Calculated properties

With r2SCAN+rVV10, we obtain for Mg<sub>6</sub>PbO<sub>8</sub> in Fm-3m, no. 225 a volume of 10.6 Å³ per atom.